Calculated properties

Calculations on an O atom (of a hydroxyl; neighbours Zn at 2.05 Å (which has 4 O), In at 2.10 Å (5 O), Zn at 2.10 Å (4 O); H at 1.042 Å; 1.04 Å from the defect) at interstitial H (charge +1; as a hydroxyl; nearest metals Zn at 2.5 Å, In at 2.6 Å, Ga at 2.6 Å, Zn at 2.6 Å and Zn at 2.8 Å) in amorphous InGaZnO4 of low density (4.75 g/cm³) with r²SCAN with a full core hole (remark: such values missed their lab check; a learned potential made the glass; includes a lasting rearrangement of the glass) yield a shift of the onset of the O K-edge absorption (relative to the same atom without the defect) of 1.13 eV and a shift of the centroid of the O K-edge absorption (relative to the same atom without the defect) of 1.18 eV.